Simulation summary

compound & symmetry & case & method & interatomic distance of the most elongated Si-O neighbor pair at 30% strain in tension [Å] & interatomic distance of the most elongated Si-O neighbor pair at 33% strain in tension [Å] & interatomic distance of the most elongated Si-O neighbor pair at 36% strain in tension [Å] & interatomic distance of the most elongated Si-O neighbor pair at 39% strain in tension [Å] & interatomic distance of the most elongated Si-O neighbor pair at 40.5% strain in tension [Å] & interatomic distance of the most elongated Si-O neighbor pair at 42% strain in tension [Å] \\
\hline
silica & No. 152 & low-quartz structure, uniaxial strain ⊥ (0001), laterally clamped & r2SCAN meta-GGA & 1.715 & 1.733 & 1.750 & 1.768 & 1.797 & 1.831 \\